Simulation summary

| Crystal | Symmetry | System | Functional | Remark | Result |
|---|---|---|---|---|---|
| GaIn2As3 | I-4m2 | (001) in-plane biaxial strain of +2.4% | PET-OMat-S (machine-learned potential) | - | lowest zone-center optical phonon frequency (negative if imaginary) 51.86 cm^-1 |
| ZnMn2CdSe4 | Pm | - | MACE-MPA-0 (machine-learned potential) | not the ground state | lowest zone-center optical phonon frequency (negative if imaginary) 36.71 cm^-1 |
| hcp Zr | - | - | PET-OMat-S (machine-learned potential) | - | lowest zone-center optical phonon frequency (negative if imaginary) 57.47 cm^-1 |
| GaIn3PSb2As | Pmm2 | - | PBEsol | - | lowest zone-center optical phonon frequency (negative if imaginary) 38.49 cm^-1 |
| CaBaO2 | P-6m2 | - | PBEsol | - | lowest zone-center optical phonon frequency (negative if imaginary) 124.7 cm^-1; ⟨ε∞⟩ 4.529 |
| Hf2BaSrO6 | Fm-3m | - | MACE-MPA-0 (machine-learned potential) | - | lowest zone-center optical phonon frequency (negative if imaginary) -117.9 cm^-1 |
| SiSn | Fmmm | - | PET-MAD-S 1.6 (machine-learned potential) | - | lowest zone-center optical phonon frequency (negative if imaginary) 89.80 cm^-1 |
| YNaAsBr | R3m | - | LDA | - | lowest zone-center optical phonon frequency (negative if imaginary) 75.49 cm^-1 |
| ZrSiC2 | P3m1 | (0001) biaxial strain, ε∥ = +2%, ε⊥ = 0 | MACE-MPA-0 (machine-learned potential) | - | lowest zone-center optical phonon frequency (negative if imaginary) 47.75 cm^-1 |
| MgZnO2 | Cmmm | +1.6% biaxial strain in the (001) plane | rigid-ion Morse (force field) | - | lowest zone-center optical phonon frequency (negative if imaginary) 66.53 cm^-1 |
| B1 TiC | - | (111) in-plane biaxial strain of +3% | r2SCAN | - | lowest zone-center optical phonon frequency (negative if imaginary) 434.9 cm^-1 |
| HfTa2C3 | P-3m1 | - | PBE | - | lowest zone-center optical phonon frequency (negative if imaginary) 102.4 cm^-1 |
| NiPtGe | Pm | - | PET-OMat-S (machine-learned potential) | - | lowest zone-center optical phonon frequency (negative if imaginary) 32.95 cm^-1 |
| TiSiO4 | Cmmm | lattice fixed to that of SnSiO4 | PBEsol | - | lowest zone-center optical phonon frequency (negative if imaginary) -140.5 cm^-1 |
| Cd3Y | Fm-3m | pressure: 3 GPa | optB88-vdW | - | lowest zone-center optical phonon frequency (negative if imaginary) 106.7 cm^-1 |
| LaB6 | Pm-3m | pressure: 8 GPa | MACE-MPA-0 (machine-learned potential) | - | lowest zone-center optical phonon frequency (negative if imaginary) 181.1 cm^-1 |
| Al2PSb | P3m1 | - | CHGNet 0.3.0 (machine-learned potential) | - | lowest zone-center optical phonon frequency (negative if imaginary) 69.64 cm^-1 |
| NbAs | P6_3/mmc | - | PBE | - | lowest zone-center optical phonon frequency (negative if imaginary) 181.0 cm^-1 |
| In7N2P3As2 | Cm | - | MACE-MPA-0+D3(BJ) (machine-learned potential) | - | lowest zone-center optical phonon frequency (negative if imaginary) 45.25 cm^-1 |
| W2SeTe3 | P3m1 | (0001) in-plane biaxial strain of -0.8% | PBE+D3(BJ) | - | lowest zone-center optical phonon frequency (negative if imaginary) 28.70 cm^-1 |
| L10 PdPt | - | (001) in-plane biaxial strain of -0.75% | EAM (force field) | - | lowest zone-center optical phonon frequency (negative if imaginary) 122.0 cm^-1 |
| HfZrSi2 | Pm | - | MACE-MPA-0 (machine-learned potential) | - | lowest zone-center optical phonon frequency (negative if imaginary) 70.26 cm^-1 |
| Ba4Zr3SnO12 | P4/mmm | - | MACE-MPA-0 (machine-learned potential) | - | lowest zone-center optical phonon frequency (negative if imaginary) 55.94 cm^-1 |
| Ge3Si | P3m1 | [1-100], [0001] shear strain component = +5.4% | PET-OMAD-S (machine-learned potential) | - | lowest zone-center optical phonon frequency (negative if imaginary) 57.73 cm^-1 |
| PbBiO2Cl | Cmcm | -1% biaxial strain in the (100) plane | PBEsol | - | lowest zone-center optical phonon frequency (negative if imaginary) 70.13 cm^-1; ⟨ε∞⟩ 6.047; directionally averaged long-wavelength refractive index 2.459 |
| Mg2AsBr | R3m | - | PET-OMat-S (machine-learned potential) | - | lowest zone-center optical phonon frequency (negative if imaginary) 41.50 cm^-1 |
| α-quartz SiO2 | P3_221 | (0001) in-plane biaxial strain of -3% | non-SCC DFTB (tight binding) | - | lowest zone-center optical phonon frequency (negative if imaginary) 123.7 cm^-1 |
| Ba2ZrPbO6 | P4/mmm | -1.2% biaxial strain in the (001) plane | PBEsol | - | lowest zone-center optical phonon frequency (negative if imaginary) 73.37 cm^-1 |
| ZnMgF4 | Cmmm | [010], [001] shear strain component = +3% | PBE | - | lowest zone-center optical phonon frequency (negative if imaginary) 78.36 cm^-1; ⟨ε∞⟩ 2.219 |
| Al2InScS6 | R3 | - | MACE-MPA-0 (machine-learned potential) | - | lowest zone-center optical phonon frequency (negative if imaginary) 90.59 cm^-1 |
| TaN | P63/mmc | - | PBE | - | lowest zone-center optical phonon frequency (negative if imaginary) 114.8 cm^-1 |
| hexagonal close-packed Ir | - | pressure: 5 GPa | PBEsol | - | lowest zone-center optical phonon frequency (negative if imaginary) 126.2 cm^-1 |